Compound; Case; Functional; Remark; Result
F interstitial in amorphous In-Zn-O (In:Zn = 1:3); at a site where it rests at charge -1 as a fluoride ion, with F bonded to Zn at 2.06 Å, Zn at 2.10 Å, Fermi level at the conduction band minimum, against ½F2; DD-PBE0; "a learned potential made the glass; not checked against measurements; one site in one model"; formation energy at charge -1 -2.80 eV
BCl₂/Ru(0001) adsorption system; -; rev-vdW-DF2; "this method missed its lab check; some starts fell apart, so it may be short-lived"; formation energy (gas-phase references: HCl, BH₃, H₂) -3.28 eV
interstitial O₂ in amorphous In-Ga-O (In:Ga = 2:1); at a site beside a void where it rests at charge 0 as a triplet O2 molecule, with O bonded to no metal, and O bonded to no metal, Fermi level at the conduction band minimum, against O2 gas; DFT (r2SCAN); "a learned potential made the glass; not checked against measurements, and a related check on crystals missed; without dispersion; one site in one model; includes a lasting rearrangement of the glass"; formation energy at charge -2 0.66 eV
H_O (one H on an O site) in amorphous InGaZnO₄; mean over 5 sites with 2 Ga + 1 Zn around the site, Fermi level at the conduction band minimum, against ½O2 and ½H2; hybrid DFT (HSE06); "a learned potential made the glass; not checked against measurements"; formation energy at charge +1 3.06 eV